Q: What does r2SCAN meta-GGA give for ZrMoSn2S8 [C2/m, #12]?
A: The average DOS within approximately ±0.4 eV of the Fermi level is 0.431 states/eV per atom.

Q: What does DFT-LDA give for MnFeGe [P63/mmc, #194]?
A: The net magnetic moment μ is 0.9 μB per atom.

Task: estimate the HSE06 hybrid DFT result for AlPS2 [P2/c, #13] (remark: doubtful: it includes the strain energy of another functional's geometry).
Answer: formation energy -0.3 eV per atom

Q: What does PET-OMat-S (machine-learned potential) give for Sr2CoNbO6 [Fm-3m]?
A: The lowest zone-centre optic mode frequency (negative when imaginary) is -44.23 cm-1.

Task: estimate the MACE-MPA-0 (machine-learned potential) result for TiAlN2 [Pmmn, #59].
Answer: atomic volume 11 Å³ per atom

Q: What does optB86b-vdW give for RuBC [P21/m, #11]?
A: The average DOS within approximately ±0.4 eV of the Fermi level is 0.424 states/eV per atom.

Q: What does r2SCAN meta-GGA give for Ba2Sr2LiZn [Amm2] (on the lattice of Ba2Ca2LiZn)?
A: The average DOS within approximately ±0.2 eV of the Fermi level is 1.174 states/eV per atom.

Q: What does DFT (PBEsol) give for hexagonal FeGe [P6/mmm] (+3% uniaxial strain along [0001], other dimensions held)?
A: The net magnetic moment μ is 0.7 μB per atom.
As measured, unstrained FeGe (B20, P213) has a saturation moment per atom of 0.5 μB (bulk, field-saturated helimagnet).